Compound  Space group  Functional  Remark  Result
KCdSbI5Br  P1, no. 1  r²SCAN  doubtful  hole mass (harmonic mean over directions) 2.153 m_e
SrB2Te4  Cccm, no. 66  TASK  doubtful  hole mass (harmonic mean over directions) 0.464 m_e
SrMgZn2H8  Cmmm, no. 65  r²SCAN  -  hole mass (harmonic mean over directions) 0.529 m_e; highest zone-centre vibration of the computed cell 1684 cm⁻¹
Li2HgSnSeTe3  Cm, no. 8  DFT-LDA  -  hole mass (harmonic mean over directions) 0.235 m_e
KGaSnSeS3  P1, no. 1  DFT-LDA  doubtful  hole mass (harmonic mean over directions) 1.061 m_e
Sc2Se3  R-3c  GGA-PBEsol  -  hole mass (harmonic mean over directions) 0.269 m_e; shear modulus (Hill average) 29.47 GPa; Young's modulus (Hill average) 77.69 GPa; elastic constant C11 102.4 GPa; elastic constant C12 52.03 GPa
Ga2Se2S3  C2/m, no. 12  r²SCAN+D3(BJ)  -  hole mass (harmonic mean over directions) 0.365 m_e; highest zone-centre vibration of the computed cell 362.2 cm⁻¹
CaIn2Se4  I422  HLE17  -  hole mass (harmonic mean over directions) 0.792 m_e
RaPdF6  R-3m, no. 166  GGA-PBEsol  -  hole mass (harmonic mean over directions) 5.086 m_e; shear modulus (Hill average) 20.88 GPa; Young's modulus (Hill average) 55.01 GPa; elastic constant C11 78.34 GPa; elastic constant C12 34.97 GPa
Li2HgTe2  I4/mmm, no. 139  r²SCAN+D3(BJ)  -  hole mass (harmonic mean over directions) 0.465 m_e; median energy of the optical transitions 4.439 eV
zirconium germanate  I41md, no. 109  MS1  -  hole mass (harmonic mean over directions) 1.787 m_e
Ba2HfSe4  I4/mmm, no. 139  GGA-PBEsol  -  hole mass (harmonic mean over directions) 0.700 m_e; shear modulus (Hill average) 25.65 GPa; Young's modulus (Hill average) 66.39 GPa; elastic constant C11 113.7 GPa; elastic constant C12 21.84 GPa
Tl2HSI  P4mm  r²SCAN+SOC  -  hole mass (harmonic mean over directions) 0.416 m_e
GaB4N3P2  Imm2, no. 44  GGA-PBEsol  -  hole mass (harmonic mean over directions) 0.396 m_e; shear modulus (Hill average) 129.9 GPa; Young's modulus (Hill average) 321.9 GPa; Poisson's ratio (Hill average) 0.239; Vickers hardness (empirical estimate) 19.61 GPa
Hf2ZrTiS8  Pm  mTASK  -  hole mass (harmonic mean over directions) 0.391 m_e
MgPb4S5  R3m, no. 160  rev-vdW-DF2  -  hole mass (harmonic mean over directions) 0.973 m_e